{"compound": "trinickel silicide", "space_group": "Pm-3m, no. 221", "system": "Ti in solid solution, element-rich limits at μ_i = μ_i(pure element) or where a vacancy formation energy reaches zero, other compounds neglected", "method": "PBEsol on r2SCAN geometries", "remark": "not checked against measurements", "activation energy for interstitial diffusion at equilibrium under Ni-rich conditions, referenced to the most stable site [eV]": 6.44, "activation energy for interstitial diffusion at equilibrium under Si-rich conditions, referenced to the most stable site [eV]": 5.36}
{"compound": "ordered In0.5Al0.5P", "space_group": "P-4m2, no. 115", "system": "Si_{i} center", "method": "DD-RSH-CAM", "shortest Si–P bond length, q = +3 [Å]": 2.30, "shortest Si–P bond length, q = 0 [Å]": 2.26, "shortest Si–P bond length, q = -1 [Å]": 2.25, "shortest Si–P bond length, q = -2 [Å]": 2.25}
{"compound": "Rh_i in amorphous Nb2O5", "system": "charge state +3, E_F at midgap, averaged over the lowest-energy site of each cell", "method": "DD-PBE0 on r2SCAN geometries", "remark": "not checked against measurements; a learned potential made the glass", "insertion energy relative to an isolated Rh atom [eV]": -5.64}
{"compound": "gaseous B(NH2)(NHtBu)2⁺", "system": "doublet, cation of: aminobis(tert-butylamino)borane", "method": "ωB97X-D3(BJ)", "minimum B–N distance between central atom and ligand [Å]": 1.400, "longest centre–ligand distance r_max(B–N) [Å]": 1.467, "smallest ∠(N–B–N) [deg]": 109, "max. bond angle N-B-N [deg]": 126}